Computed values

We ran PBEsol+DMFT on an indium-for-aluminum substitution in L12 titanium trialuminide (1 of 24 replaced) and found that its maximum long-time d-shell magnetic moment in the paramagnetic phase is 0.179 Bohr magnetons and its maximum instantaneous local moment of a d shell is 1.655 Bohr magnetons.
When the (10-10) surface plane of hexagonal cobalt metal [P6/mmm] (11.2 Å thick film) is calculated with PBEsol+DMFT, the maximum long-time d-shell magnetic moment in the paramagnetic phase is 1.154 Bohr magnetons, the maximum instantaneous local moment of a d shell is 1.730 Bohr magnetons and the QP mass enhancement is 2.585.
We ran PBEsol+DMFT on a neutral oxygen-site vacancy in cubic BaSrCaFeO6 [F-43m] (simulation box of 30 atoms) and found that its maximum long-time d-shell magnetic moment in the paramagnetic phase is 2.844 Bohr magnetons and its maximum instantaneous local moment of a d shell is 3.116 Bohr magnetons.
When orthorhombic Zr3Pt2NiGe3 [Imm2] is calculated with PBEsol+DMFT, the maximum long-time d-shell magnetic moment in the paramagnetic phase is 0.011 Bohr magnetons and the maximum instantaneous local moment of a d shell is 1.020 Bohr magnetons.
When the (010) surface plane of orthorhombic MnFe3Co [Cmmm] (9.9 Å thick film) is calculated with PBEsol+DMFT, the maximum long-time d-shell magnetic moment in the paramagnetic phase is 2.501 Bohr magnetons and the maximum instantaneous local moment of a d shell is 2.741 Bohr magnetons.
We ran PBEsol+DMFT on a neutral germanium-site vacancy (next to 2 Ge, 3 Si and 5 W) in monoclinic ordered W0.8Mo0.2GeSi [Cm] (simulation box of 30 atoms) and found that its maximum long-time d-shell magnetic moment in the paramagnetic phase is 0.116 Bohr magnetons and its maximum instantaneous local moment of a d shell is 1.714 Bohr magnetons.
We ran PBEsol+DMFT on the (11-20) surface plane of hexagonal HfNiP [P63/mmc] (5.5 Å thick film) and found that its maximum long-time d-shell magnetic moment in the paramagnetic phase is 0.062 Bohr magnetons, its maximum instantaneous local moment of a d shell is 1.024 Bohr magnetons and its QP mass enhancement is 1.114.
We ran PBEsol+DMFT on a substitutional lead impurity in face-centered cubic nickel (1 of 27 replaced) and found that its maximum long-time d-shell magnetic moment in the paramagnetic phase is 0.333 Bohr magnetons and its maximum instantaneous local moment of a d shell is 1.045 Bohr magnetons.
We ran PBEsol+DMFT on orthorhombic AgCoCl3 [Cmc21] (remark: not the ground state) and found that its maximum long-time d-shell magnetic moment in the paramagnetic phase is 2.888 Bohr magnetons and its maximum instantaneous local moment of a d shell is 2.908 Bohr magnetons.
We ran PBEsol+DMFT on the (010) surface plane of orthorhombic HfCoSi3 [Cmmm] (10.2 Å thick film) and found that its maximum long-time d-shell magnetic moment in the paramagnetic phase is 0.130 Bohr magnetons, its maximum instantaneous local moment of a d shell is 1.307 Bohr magnetons and its QP mass enhancement is 1.105.
We ran PBEsol+DMFT on tetragonal LaYCu4O8 [I-4] and found that its maximum long-time d-shell magnetic moment in the paramagnetic phase is 0.314 Bohr magnetons, its maximum instantaneous local moment of a d shell is 0.864 Bohr magnetons and its QP mass enhancement is 2.094.
We ran PBEsol+DMFT on V substituting for Sn in ZnSnSb2 [I-42d] (25% V) and found that its maximum long-time d-shell magnetic moment in the paramagnetic phase is 2.971 Bohr magnetons and its maximum instantaneous local moment of a d shell is 3.283 Bohr magnetons.
When neutral oxygen in an interstitial position in orthorhombic CoPt5 [Amm2] (simulation box of 36 atoms) is calculated with PBEsol+DMFT, the maximum long-time d-shell magnetic moment in the paramagnetic phase is 1.835 Bohr magnetons and the maximum instantaneous local moment of a d shell is 1.991 Bohr magnetons.
When orthorhombic Y2Mn3FeGe4 [C222] is calculated with PBEsol+DMFT, the maximum long-time d-shell magnetic moment in the paramagnetic phase is 2.417 Bohr magnetons and the maximum instantaneous local moment of a d shell is 2.880 Bohr magnetons.
We ran PBEsol+DMFT on the (001) surface plane of tetragonal TiTaGe [I4/mmm] (7.1 Å thick film) and found that its maximum long-time d-shell magnetic moment in the paramagnetic phase is 0.293 Bohr magnetons, its maximum instantaneous local moment of a d shell is 1.648 Bohr magnetons and its QP mass enhancement is 1.219.
When triclinic Cr3CoTe4Br4 [P1] is calculated with PBEsol+DMFT, the maximum long-time d-shell magnetic moment in the paramagnetic phase is 3.597 Bohr magnetons and the maximum instantaneous local moment of a d shell is 3.778 Bohr magnetons.
When a freestanding sheet of monoclinic IrCo3Te8 [C2/m] (1 monolayer) is calculated with PBEsol+DMFT, the maximum long-time d-shell magnetic moment in the paramagnetic phase is 0.109 Bohr magnetons and the maximum instantaneous local moment of a d shell is 1.325 Bohr magnetons.
When an arsenic-for-titanium substitution in cubic dititanium carbide (1 of 32 replaced) is calculated with PBEsol+DMFT, the maximum long-time d-shell magnetic moment in the paramagnetic phase is 0.101 Bohr magnetons and the maximum instantaneous local moment of a d shell is 1.575 Bohr magnetons.
We ran PBEsol+DMFT on the (110) surface plane of tetragonal Ti4FeZn [P4/mmm] (4.2 Å thick film) and found that its maximum long-time d-shell magnetic moment in the paramagnetic phase is 0.601 Bohr magnetons, its maximum instantaneous local moment of a d shell is 1.804 Bohr magnetons and its QP mass enhancement is 1.485.
When Ta substituting for Co in Heusler TiCo2Al [Fm-3m] (25% Ta) is calculated with PBEsol+DMFT, the maximum long-time d-shell magnetic moment in the paramagnetic phase is 0.299 Bohr magnetons and the maximum instantaneous local moment of a d shell is 1.610 Bohr magnetons.
When rhombohedral AgNi2AsO6 [R3] is calculated with PBEsol+DMFT, the maximum long-time d-shell magnetic moment in the paramagnetic phase is 1.838 Bohr magnetons and the maximum instantaneous local moment of a d shell is 1.895 Bohr magnetons.
We ran PBEsol+DMFT on β-copper divanadate [C2/c] (remark: not the ground state) and found that its maximum long-time d-shell magnetic moment in the paramagnetic phase is 0.873 Bohr magnetons and its maximum instantaneous local moment of a d shell is 0.963 Bohr magnetons.
When LaYPt4Ni6 [Immm] is calculated with PBEsol+DMFT, the maximum long-time d-shell magnetic moment in the paramagnetic phase is 0.266 Bohr magnetons, the maximum instantaneous local moment of a d shell is 1.049 Bohr magnetons and the QP mass enhancement is 1.907.
We ran PBEsol+DMFT on a manganese-for-platinum substitution (site 1 of 4) in monoclinic NbPt3 [P21/m] (Mn doping level: 8.33%) and found that its maximum long-time d-shell magnetic moment in the paramagnetic phase is 3.463 Bohr magnetons and its maximum instantaneous local moment of a d shell is 3.627 Bohr magnetons.
When the (110) surface plane of tetragonal MoMn2Al [P4/mmm] (6.2 Å thick film) is calculated with PBEsol+DMFT, the maximum long-time d-shell magnetic moment in the paramagnetic phase is 1.733 Bohr magnetons, the maximum instantaneous local moment of a d shell is 2.580 Bohr magnetons and the QP mass enhancement is 2.943.
When the (10-10) surface of CoNiGe [P-62m] (11.4 Å film) is calculated with PBEsol+DMFT, the maximum long-time d-shell magnetic moment in the paramagnetic phase is 1.074 Bohr magnetons, the maximum instantaneous local moment of a d shell is 1.639 Bohr magnetons and the QP mass enhancement is 2.559.
When a neutral indium-site vacancy in orthorhombic HfMnInS3 [Cmcm] (simulation box of 36 atoms) is calculated with PBEsol+DMFT (remark: not the ground state), the maximum long-time d-shell magnetic moment in the paramagnetic phase is 3.870 Bohr magnetons and the maximum instantaneous local moment of a d shell is 3.967 Bohr magnetons.
When orthorhombic Hf3ZrTi2Ge3 [Amm2] is calculated with PBEsol+DMFT, the maximum long-time d-shell magnetic moment in the paramagnetic phase is 0.101 Bohr magnetons, the maximum instantaneous local moment of a d shell is 1.631 Bohr magnetons and the QP mass enhancement is 1.078.
We ran PBEsol+DMFT on a manganese-for-aluminum substitution in orthorhombic GaAlNP [Pmn21] (Mn doping level: 12.5%) and found that its maximum long-time d-shell magnetic moment in the paramagnetic phase is 4.073 Bohr magnetons and its maximum instantaneous local moment of a d shell is 4.192 Bohr magnetons.
When orthorhombic Mg2PdO4 [Cmmm] is calculated with PBEsol+DMFT, the maximum long-time d-shell magnetic moment in the paramagnetic phase is 0.000 Bohr magnetons and the maximum instantaneous local moment of a d shell is 1.095 Bohr magnetons.
When a ruthenium-for-iron substitution in tetragonal Fe2AlGe [P4/mmm] (1 of 16 replaced) is calculated with PBEsol+DMFT (remark: doubtful: the result may owe much to the strain of another method's geometry), the maximum long-time d-shell magnetic moment in the paramagnetic phase is 0.379 Bohr magnetons and the maximum instantaneous local moment of a d shell is 1.689 Bohr magnetons.
When Ni substituting for Nb in 1T-NbSe2 [P-3m1] (25% Ni) is calculated with PBEsol+DMFT, the maximum long-time d-shell magnetic moment in the paramagnetic phase is 0.261 Bohr magnetons and the maximum instantaneous local moment of a d shell is 1.699 Bohr magnetons.